Computed values

gaseous IrO2Cl, name: chlorodioxoiridium; G0W0@ωB97X-D3(BJ)//ωB97X-D3(BJ) (remark: not checked against measurements); IE of occupied level 7, numbered from the top with degenerate levels merged 14.5 eV; IE of occupied level 8, numbered from the top with degenerate levels merged 15.3 eV; IE of occupied level 9, numbered from the top with degenerate levels merged 16.1 eV; IE of occupied level 10, numbered from the top with degenerate levels merged 16.9 eV; IE of occupied level 11, numbered from the top with degenerate levels merged 17.2 eV; IE of occupied level 12, numbered from the top with degenerate levels merged 25.7 eV
gaseous SeOCl2, name: dichlorooxoselenium; G0W0@ωB97X-D3(BJ)//ωB97X-D3(BJ); IE of occupied level 7, numbered from the top with degenerate levels merged 15.1 eV; IE of occupied level 8, numbered from the top with degenerate levels merged 15.7 eV; IE of occupied level 9, numbered from the top with degenerate levels merged 16.0 eV